Computed values

LAK on r2SCAN geometries predicts that an O atom (bonded to 3 In; to 3 In and 1 Zn without the defect; 1.53 Å from the defect) at interstitial H (charge +1; as a hydroxyl; nearest metals Zn at 2.5 Å, Zn at 2.5 Å, In at 2.7 Å, In at 2.7 Å and In at 2.8 Å) in amorphous In-Zn oxide (In:Zn = 5:1) (remark: such values missed their lab check; a learned potential made the glass) has a NQCC C_Q for ¹⁷O of 2.29 MHz.